{"compound": "monoclinic hafnium(IV) oxide", "space_group": "P21/c", "system": "Au atom occupying a Hf lattice site, net spin 1 μB at charge -4 and 0 μB at charge -5", "method": "HSE06 + one-dimensional multiphonon theory", "remark": "it has rearranged away from the named sites; one charge is never the lowest (negative U); an unsure charge correction; other routes probably dominate; the repulsion is overstated; such values missed their lab check badly, and real capture can be far faster", "electron trapping cross-section at 300 K, direct multiphonon mechanism, trap charge -4 before capture [cm²]": 1.3e-22, "electron trapping cross-section at 150 K, direct multiphonon mechanism, trap charge -4 before capture [cm²]": 1.5e-24, "electron trapping cross-section at 450 K, direct multiphonon mechanism, trap charge -4 before capture [cm²]": 1e-21, "electron capture coefficient Cn at 300 K by direct multiphonon capture, initial charge state -4 [cm³/s]": 1.2e-15, "thermal activation energy of σn near 300 K, electron capture at q = -4 [eV]": 0.14}